DFT results

Formula & Space group & System & Theory & Remark & Result \\
\hline
gas-phase reaction Al(CH3)Cl2 → AlCl + CH3Cl & - & - & ωB97M(2)//PBE0-D3(BJ) & the same calculation in ωB97M-V missed its lab check on main-group barriers; the program warned about an electronic state & activation enthalpy at 298 K (one step) 438.9 kJ/mol \\
gas-phase ion-pair formation e⁻ + RhH(chd) → Rh(chd)⁺ + H⁻ + e⁻ & - & chd: 1,3-cyclohexadiene & ωB97M-V//ωB97X-D3(BJ) & not checked against measurements & thermochemical threshold energy at 0 K 8.00 eV \\
α-quartz SiO$_2$ & - & oxygen–tin complex (O$_\text{i}$–Sn$_\text{Si}$), charge +1, spin 1/2, about C1 symmetry, nucleus: Si with 4 O at 1.60 to 1.62 Å, 3.5 Å from the atom with the most spin & HSE06 & - & net spin on the atom (in its Voronoi cell) 0.000 electrons \\
diamond cubic Si & Fd-3m & vacancy of Si next to interstitial F, charge -1, spin 1, about C3v symmetry & HSE06 & such values missed their lab check; not corrected for spin contamination & zero-field splitting D (spin-spin part only) 764 MHz; size of the zero-field splitting E (spin-spin part only) 0.00 MHz \\
amorphous InGaZnO4 & - & O atom (bonded to 1 In, 2 Ga and 1 Zn; 2.72 Å from the defect) at an O vacancy (charge 0; the missing O was bonded to 2 Ga and 1 Zn; nearest metals Ga at 1.6 Å, Ga at 1.6 Å, Zn at 2.0 Å, Zn at 3.8 Å and In at 3.8 Å) & r2SCAN & not checked against measurements; a learned potential made the glass; with the core hole its sign may differ & initial-state O 1s binding-energy shift (relative to its element's mean in the defect-free film) 0.43 eV; initial-state O 1s binding-energy shift (relative to the same atom without the defect) 0.10 eV \\
Si$_3$N$_4$ & - & N PKA, β-Si3N4 structure, off the threefold axes, bonded to 3 Si, 182-atom cell at 0 K, kicked about 3° off the line of one of its bonds, towards that neighbour, 3° from pointing at a bonded neighbour, 90° from the c axis, on a line that passes 0.1 Å from the Si atom 1.7 Å ahead & r2SCAN molecular dynamics & - & greatest kinetic energy of any other atom (after a recoil of 35.7 eV) 23.0 eV; greatest kinetic energy of any other atom (after a recoil of 42.8 eV) 28.3 eV; greatest kinetic energy of any other atom (after a recoil of 46.9 eV) 31.6 eV; greatest kinetic energy of any other atom (after a recoil of 51.4 eV) 35.1 eV \\
W(OH)⁻ formation by electron attachment to gas-phase WF(OH) with loss of a neutral fluorine atom & - & - & B2GP-PLYP-D3(BJ)//ωB97X-D3(BJ) & not checked against measurements; a ground state's spin is unsure & thermochemical threshold energy at 0 K 5.64 eV \\
4H-SiC & P63mc & B on Si's site next to O on C's site, 4H polytype, charge 0, spin 1/2, on the hexagonal site of C and the quasi-cubic site of Si, about Cs symmetry, nucleus: O with 3 Si at 1.83 to 1.85 Å, part of the defect, 2.79 Å from the atom with the most spin & HSE06 & - & principal ¹⁷O hyperfine value (smallest in size) -91.2 MHz; principal ¹⁷O hyperfine value (middle in size) -91.8 MHz; principal ¹⁷O hyperfine value (largest in size) -95.3 MHz; core-polarization part of the isotropic ¹⁷O hyperfine coupling -1.28 MHz \\
[B(OH)$_3$](aq) + C$_3$H$_4$O$_4$ ⇌ [B(C$_3$H$_3$O$_4$)(OH)$_2$(H$_2$O)](aq) & - & ligand, in any protonation state: malonate & PBE0-D3(BJ)/SMD//B3LYP-D4 with no outer waters & not checked against measurements, and ωB97M-V/SMD's mean absolute error on binding constants is 8.1 log units & log10 of the equilibrium constant at 25 °C -8.4 \\
gaseous W(NH2)3 & - & name: triamidotungsten & r2SCAN-D4//ωB97X-D3(BJ) & - & electronic energy of the doublet relative to the quartet 0.30 eV \\
Ru(0001) surface with a 1/4 ML p(2×2) oxygen adlayer in hcp hollow sites & - & surface O atom (bonded to 2 Ru, and to Si of the adsorbate; 0.6 Å above the adsorbate-free surface's top heavy atom) beside reacted Si(nPr)Cl3 (split into C3H7ClSi (on O and Ru) and 2 × Cl (on Ru)), coverage 0.99 per nm² & RPBE ΔSCF on r2SCAN+rVV10 geometries & its lab check passed, but had no case like this; other products may be lower & core-level O 1s binding energy (from the Fermi level, calibrated to one measured line) 530.00 eV \\
Pt_Nb defect 4.6 Å below the Nb(110) surface & - & - & rev-vdW-DF2 & this method missed its lab check on pure metals & substitution energy (Pt taken from solid Pt, Nb returned to solid Nb) -1.92 eV \\
N on O's site in amorphous In-Ga-Zn oxide (In:Ga:Zn = 3:1:1) & - & mean over sites, Fermi level at the conduction band minimum, against ½N2 and ½O2 & r2SCAN & a learned potential made the glass; not checked against measurements, and a related check on crystals missed; a single hole may be bound too weakly & formation energy (charge 0) 4.59 eV \\
CH$_2$F$_2$/m-HfO$_2$($\bar{1}$11) adsorption system, fluorinated surface with 18.3 fluorine atoms/nm² & - & coverage 0.76 per nm², intact & r2SCAN+rVV10 & the surface is metastable, as it has a lower form & shortest bond from adsorbate F to surface Hf 2.41 Å; largest change in C-F bond length on adsorption 0.067 Å; largest change in C-H bond length on adsorption -0.004 Å \\
AlH$_2$(acac)* → AlH$_2$* + acac* on Cu(111) & - & acac: acetylacetonate & optB88-vdW//rev-vdW-DF2 & this method puts whole depositions too far uphill & reaction energy (each species adsorbed separately) 1.90 eV \\
reaction MoO2(acac)* → MoO(acac)* + O* on Mo(321) & - & acac: acetylacetonate & RPBE//rev-vdW-DF2 & this method puts whole depositions too far uphill & reaction energy (each species adsorbed separately) -0.99 eV \\